DFT results

cubic dicalcium silicide
functional: HSE06
net magnetic moment μ: 0.0 Bohr magnetons per atom

potassium calcium fluoride (KCaF₃) [Pnma]
functional: vdW-DF3-opt2
net magnetic moment μ: 0.0 Bohr magnetons per atom

CaReH₈ [Cm]
functional: r2SCAN
net magnetic moment μ: 0.0 Bohr magnetons per atom

Rb₂Ge₂Se₅ [C2/c]
functional: r2SCAN
net magnetic moment μ: 0.0 Bohr magnetons per atom

KMgBO₃ [C2/m]
functional: r2SCAN+rVV10
net magnetic moment μ: 0.0 Bohr magnetons per atom

La₃Th [P2₁/m]
functional: r2SCAN+rVV10
net magnetic moment μ: 0.0 Bohr magnetons per atom

ordered Cs₀.₅Li₀.₅N₃ [P2₁/c]
functional: r2SCAN+rVV10
net magnetic moment μ: 0.0 Bohr magnetons per atom

Cs₂TlBiF₆ [I4/m]
functional: r2SCAN+rVV10
net magnetic moment μ: 0.0 Bohr magnetons per atom